With TASK, we obtain for an O vacancy near the interface of amorphous Al2O3 on monolayer WSe2 (4.1 Å into the amorphous Al2O3 from interface 1, at a site bonded to 4 Al) (remark: one site in one model; shallow levels aren't counted; includes a wider rearrangement of the stack; a lower structure may be missing) a stable charge across the gap of monolayer WSe2 of 2 e.